{"formula": "BaCd2Sb2(10-11) slab", "sg": "P-3m1", "case": "3.7 Å thick film", "xc": "GGA-PBEsol", "mean distance to the nearest neighbour [Å]": 2.930, "distance between the film's outermost nuclei [Å]": 1.115, "shortest distance between two atoms [Å]": 2.812}
{"formula": "O3-LiCoO2(11-20) slab", "case": "5.6 Å thick film", "xc": "GGA-PBEsol", "mean distance to the nearest neighbour [Å]": 1.867, "distance between the film's outermost nuclei [Å]": 4.082, "shortest distance between two atoms [Å]": 1.836}
{"formula": "WMoN2(11-20) slab", "sg": "P3m1", "case": "8.7 Å thick film", "xc": "GGA-PBEsol", "mean distance to the nearest neighbour [Å]": 1.979, "distance between the film's outermost nuclei [Å]": 7.585, "shortest distance between two atoms [Å]": 1.921}
{"formula": "Ti2InN3(10-10) slab", "sg": "P-3m1", "case": "10.6 Å thick film", "xc": "GGA-PBEsol", "mean distance to the nearest neighbour [Å]": 1.984, "distance between the film's outermost nuclei [Å]": 10.16, "shortest distance between two atoms [Å]": 1.791}